Computed values

At the HISS level, the chlorine-on-oxygen substitutional defect in InGaZnO4 (amorphous) (O site with d(O–Ga) = 1.83 Å and d(O–In) = 2.11, 2.18, 2.27 Å in the defect-free cell, ε_F at CBM, μ = ½E(Cl2) and ½E(O2)) (remark: a learned potential made the glass; not checked against measurements; one site in one model; a lower form of another sort isn't counted) shows an energy required to form the defect in charge state +1 of 3.60 eV.
According to optB88-vdW//rev-vdW-DF2, Mo(CH2CHCHCH2)(ads) on Mo(110) (remark: the same calculation in rev-vdW-DF2 missed its lab check) has an energy of formation from Mo(s), CH4(g) and H2(g) of 3.02 eV.
According to rev-vdW-DF2, Ru(tmm) adsorbed on Al-terminated RuAl(100) (tmm: trimethylenemethane) (remark: this method missed its lab check) has an energy of formation from Ru(s), CH4(g) and H2(g) of 3.99 eV.
At the DFT-r2SCAN level, extra O atom at an interstitial site near the amorphous HfO2/amorphous In3GaZn2O8 interface (1.8 Å into the amorphous In3GaZn2O8 from interface 1, bonded to 1 Hf + 1 O at charge +2, bonded to 1 Hf + 2 Zn at charge -2, Fermi level at the VBM of amorphous In3GaZn2O8, against O2 molecules) (remark: one site in one model; not checked against measurements) shows a formation energy of the 0 charge state of 0.67 eV.
According to optB88-vdW//rev-vdW-DF2, TiH(NH2) adsorbed on N/Ti-terminated TiN(100) (remark: the same calculation in rev-vdW-DF2 missed its lab check) has a formation energy with respect to solid Ti and gas-phase NH3 of -0.89 eV.
At the optB88-vdW//rev-vdW-DF2 level, SiH3SiH adsorbed on Ni/Si-terminated NiSi(111) (remark: the same calculation in rev-vdW-DF2 missed its lab check; some starts fell apart, so it may be short-lived) shows a formation energy w.r.t. SiH4(g) + H2(g) of -0.83 eV.
At the optB88-vdW//rev-vdW-DF2 level, AlH3Cl adsorbed on Al/Ir-terminated IrAl(110) (remark: the same calculation in rev-vdW-DF2 missed its lab check; a bond is so stretched that an adsorbate may be little more than its pieces) shows an energy of formation from Al(s), HCl(g) and H2(g) of -3.84 eV.
According to r²SCAN+rVV10//rev-vdW-DF2, Ir(CH3NC(CH2)NCH3)(CO)2 adsorbed on Si-terminated IrSi(011) (axes b < a < c) (remark: the same calculation in rev-vdW-DF2 missed its lab check) has a formation energy with Ir(s), CH4(g), NH3(g), H2O(g) and H2(g) as reference species of 6.69 eV.
According to r²SCAN+rVV10//rev-vdW-DF2, atomic H adsorbed on Al/Ni-terminated NiAl(110) precovered with 3.7 (Cp) per nm² (supercell area of 1.64 nm²) (remark: the same calculation in rev-vdW-DF2 missed its lab check on clean surfaces) has a ΔE_f (vs. H2(g)) of -0.43 eV.
At the RPBE//rev-vdW-DF2 level, SiI2OC(CH3)(CHC(CH3)(O)) on the Si-termination of CoSi2(111) (remark: the same calculation in rev-vdW-DF2 missed its lab check) shows a formation energy referenced to gas-phase CH4, H2O, SiH4, HI and H2 of 4.69 eV.
According to r²SCAN+rVV10//rev-vdW-DF2, RuH(PF2)2(PF3)2(ads) on Ru(0001) (remark: the same calculation in rev-vdW-DF2 missed its lab check; a bond is so stretched that an adsorbate may be little more than its pieces; some starts fell apart, so it may be short-lived) has a formation energy w.r.t. Ru(s) + HF(g) + PH3(g) + H2(g) of -12.45 eV.
At the RPBE//rev-vdW-DF2 level, Ti(cyclo[CCHCHCHCH]) adsorbed on Si-terminated C54-TiSi2(111) precovered with 8.8 Si per nm² (1.36 nm² cell) (remark: the same calculation in rev-vdW-DF2 missed its lab check on clean surfaces) shows an energy of formation from Ti(s), CH4(g) and H2(g) of 4.82 eV and an E_ads − E_ads(clean surface), positive if weaker of -0.41 eV.
According to DFT-HSE06, extra H atom at an interstitial site near the amorphous HfO2/amorphous InGaZn4O7 interface (on the a-InGaZn4O7 side, 0.5 Å from interface 2, bonds: 1 O at charge +1, 2 Zn at charge -1, Fermi level at the valence band maximum of a-InGaZn4O7, chemical potential from H2 molecules) (remark: one site in one model; not checked against measurements) has a formation energy of the +1 charge state of -3.47 eV.
At the DD-PBE0 level, oxygen interstitial defect in a-In-Ga-O, In/Ga = 1/5 (peroxide dumbbell when relaxed at charge 0, O–Ga bonds of 1.91/2.07 Å at one end and 1.98/2.29 Å at the other, ε_F at CBM, vs. ½O2) (remark: a learned potential made the glass; not checked against measurements, and a related check on crystals missed; one site in one model) shows an energy required to form the defect in charge state 0 of 1.23 eV and an energy required to form the defect in charge state -2 of -2.02 eV.
At the RPBE//rev-vdW-DF2 level, NHN(ads) on Pt(111) (remark: the same calculation in rev-vdW-DF2 missed its lab check) shows a formation energy w.r.t. NH3(g) + H2(g) of 2.59 eV.
At the HISS level, the O-site N dopant in amorphous InGaZnO (In/Ga/Zn = 3/2/1) (O site, d(O–Ga) = 1.98, 2.11 Å and d(O–In) = 2.12, 2.19 Å in the defect-free cell, E_F = E_CBM, chemical potentials from ½N2 and ½O2) (remark: a learned potential made the glass; not checked against measurements, and a related check on crystals missed; a single hole may be bound too weakly; one site in one model) shows an energy required to form the defect in charge state 0 of 4.96 eV.